amorphous In-Ga oxide (In:Ga = 1:5), Ga atom (neighbours O at 1.80, 1.85 and 1.86 Å; H at 1.68 Å; nearest metal Ga at 3.08 Å; 1.68 Å from the defect) at an O vacancy holding two H (charge 0; as two H on metals; the missing O was bonded to 3 Ga; nearest metals Ga at 1.9 Å, Ga at 2.0 Å, Ga at 2.1 Å, Ga at 3.7 Å and Ga at 3.9 Å)
functional: r²SCAN
remark: not checked against measurements; a learned potential made the glass; with the core hole its sign may differ
Ga 1s BE shift (initial state only) vs. mean Ga BE of the defect-free film: 0.53 eV
initial-state ΔBE(Ga 1s) vs. the same atom without the defect: 0.46 eV

amorphous In-Ga mixed oxide with a molar In-to-Ga ratio of 1:2, Ga atom (bonded to 5 O; 3.99 Å from the defect) at interstitial H (charge +1; as a hydroxyl; nearest metals Ga at 2.4 Å, Ga at 2.4 Å, Ga at 3.0 Å, Ga at 3.1 Å and In at 3.4 Å)
functional: r²SCAN
remark: not checked against measurements; a learned potential made the glass; without the cell's charged background, about 0.2 eV higher per unit of positive charge; with the core hole its sign may differ
Ga 1s BE shift (initial state only) vs. mean Ga BE of the defect-free film: -0.27 eV
initial-state ΔBE(Ga 1s) vs. the same atom without the defect: 0.00 eV